First-principles data

| crystal | space group | system | functional | remark | result |
|---|---|---|---|---|---|
| YMn2B2 | I4/mmm | (100) surface, 6.9 Å film | DFT (LDA) | - | work function 3.57 eV |
| RuOs2P12 | P-1 | - | DFT-r2SCAN | doubtful | hole mass (harmonic mean over directions) 0.563 m_e |
| tetragonal CsCuF3 | No. 127 | - | vdW-DF-cx | - | density of states within about 0.2 eV of the Fermi level 0.232 states/eV per atom; largest spin moment on one atom 0.000 μB |
| B-V2O5 | - | Mo replacing vanadium (Mo_{V}), site fraction 1/12 | DFT-r2SCAN | - | net spin moment of the cell 1 μB; largest spin moment on one atom 0.365 μB |
| orthorhombic Pt3Ir2Co | No. 65 | - | N12 | - | magnetic moment 0.41 μB/atom |
| rhombohedral Ti4Ir2Co (0001) surface | No. 166 | thickness t = 13.8 Å | HISS | - | magnetic moment 0.15 μB/atom |
| orthorhombic NbRh | No. 51 | - | DFT-HSE06 | - | density of states within about 0.4 eV of the Fermi level 0.733 states/eV per atom |
| rhombohedral ordered Ba0.5Sr0.5Te (11-20) surface | No. 160 | thickness t = 9.4 Å | TM | - | ionization potential 4.28 eV |
| cubic Sc4C3 | No. 220 | Fe replacing Sc (Fe_{Sc}), site fraction 1/16 | DFT-HSE06 | doubtful: it includes the strain energy of another functional's geometry | substitution energy 2.80 eV |
| M'-type GdTaO4 | - | - | HISS | - | largest spin moment on one atom 6.934 μB |
| trigonal Pd3Ni3GeSi2 | No. 157 | Co replacing Si (Co_{Si}), site fraction 1/6 | PET-OMat-S (machine-learned potential) | - | substitution energy 2.48 eV |
| orthorhombic perovskite KNbO3 | - | Ta replacing Nb (Ta_{Nb}), site fraction 1/8 | WC | doubtful: it includes the strain energy of another functional's geometry | substitution energy -0.79 eV |
| tetragonal Sc2ZrIn | No. 119 | - | MACE-MPA-0 (machine-learned potential) | - | volume 22.8 Å³/atom |
| tetragonal Y2IrPd3Ga4 | No. 115 | Pt replacing Ir (Pt_{Ir}), site fraction 1/4 | DFT-PBEsol | - | density of states within about 0.4 eV of the Fermi level 0.538 states/eV per atom |
| tetragonal ScPd7Ga2 (100) surface | No. 139 | thickness t = 4.0 Å | DFT-r2SCAN | - | mean distance to the nearest neighbour 2.538 Å; distance between the film's outermost nuclei 2.202 Å; shortest distance between two atoms 2.485 Å |
| YUO4 | I41/amd | W substituting for U, 1 in 4 | DFT-PBEsol | - | lattice constant a 5.253 Å; lattice constant c 10.41 Å; mean distance from the doped site to its 8 nearest neighbours 2.143 Å; change in volume per atom -3.086 % |
| tetragonal CaScTaIr2 | No. 119 | - | DFT (LDA) | doubtful: it includes the strain energy of another functional's geometry | formation energy -0.59 eV/atom |
| monoclinic LaYFe2CSi2 | No. 8 | - | DFT-PBEsol | - | longitudinal speed of sound in a polycrystal 5.824 km/s; transverse speed of sound in a polycrystal 3.359 km/s; elastic Debye temperature 440.9 K |
| tetragonal Pt5Sn2 | No. 123 | Pd replacing Pt (Pd_{Pt}) (12-fold site), site fraction 1/20 | DFT-r2SCAN | - | density of states within about 0.4 eV of the Fermi level 0.257 states/eV per atom |
| ThCr2Si2-type TbFe2Ge2 | I4/mmm | (100) surface, 5.9 Å film | HSEsol | - | density of states within about 0.2 eV of the Fermi level 0.300 states/eV per atom; spin polarisation near the Fermi level 29.19 %; largest spin moment on one atom 6.043 μB |
| Ruddlesden-Popper Ba2ZrO4 | - | Ti replacing Ba (Ti_{Ba}), site fraction 1/10 | DFT-r2SCAN | doubtful: the moment doesn't fit the electron count, so bands are partly filled on this k-mesh | net spin moment of the cell 1.778 μB; largest spin moment on one atom 1.003 μB |
| hexagonal Ni6In2SnSb (11-20) surface | No. 187 | thickness t = 8.3 Å | DFT-r2SCAN | - | density of states within about 0.2 eV of the Fermi level 0.640 states/eV per atom |
| ZnNbF6 | R-3 | (11-20) surface, 10.5 Å film | DFT (LDA) | doubtful: it includes the strain energy of another functional's geometry | surface energy 0.71 J/m2 |
| orthorhombic SnSeTe | No. 62 | - | rev-vdW-DF2 | - | density of states within about 0.4 eV of the Fermi level 0.280 states/eV per atom |